DFT results

We ran PBEsol+DMFT on hexagonal Ti4C2PSe (space group P-6m2) and found that its maximum long-time d-shell magnetic moment in the paramagnetic phase is 0.115 μ_B, its max. instantaneous d moment is 1.557 μ_B and its m*/m_band is 1.144.